Simulation summary

La3CuO6 (space group P2/m, #10)
functional: DD-r²SCANH
computed band gap: 2.74 eV

BaInGe (space group Pnma, #62)
functional: r²SCAN
formation energy: -0.61 eV per atom

Ag2SnTe3 (space group Imm2, #44)
functional: PET-OMat-S (machine-learned potential)
remark: metallic, and in good metals electrons carry most of the heat; the lattice part leaves out scattering by electrons, so may be too high
lowest optical phonon at the zone centre (negative if imaginary): 26.07 cm⁻¹
mean lattice thermal conductivity at 300 K: 1.244 W/(m K)
mean lattice thermal conductivity at 300 K with a single isotope of each element: 1.248 W/(m K)

Rh2Pd3 (space group I4/mmm, #139), at the lattice parameters of Rh2Ni3
functional: r²SCAN
mean distance to the nearest neighbour: 2.558 Å
mean distance from the Pd site to its 12 nearest neighbours: 2.579 Å

NbWSiC3 (space group P3m1, #156)
functional: PET-OMat-S (machine-learned potential)
remark: without LO-TO splitting
highest zone-center phonon: 713 cm⁻¹

ordered SnS0.8Se0.2 (space group I4/mmm, #139)
functional: r²SCAN
formation energy: -0.41 eV per atom

MgAg2SnSe4 (space group I-4, #82)
functional: PET-MAD-S 1.6 (machine-learned potential)
remark: without LO-TO splitting
highest zone-center phonon: 281 cm⁻¹

Cs2MgPbSeS3 (space group Cm)
functional: HSE
mean distance from Se to its 2 nearest neighbours: 2.643 Å
mean distance from S to its 2 nearest neighbours: 2.513 Å

Hg7Se6Te (space group R3m, #160), under 1.5 GPa pressure
functional: GGA-PBEsol
lowest optical phonon at the zone centre (negative if imaginary): 12.18 cm⁻¹

ordered PbS0.4Se0.6 (space group R3m, #160)
functional: TM
hole mass (harmonic mean over directions): 0.634 m_e

TaNb3V2C3 (space group P3m1)
functional: r²SCAN
volume: 13.0 Å³ per atom

CaGa2As2 (space group R-3m)
functional: r²SCAN
density: 4.762 g/cm³
mean distance to the nearest neighbour: 2.582 Å
lattice constant a: 3.991 Å
lattice constant c: 24.98 Å
mean distance from the Ga site to its 4 nearest neighbours: 2.499 Å
observed: CaGa2As2 (trigonal): density = 4.793 g/cm³ (200 K, calculated from X-ray cell)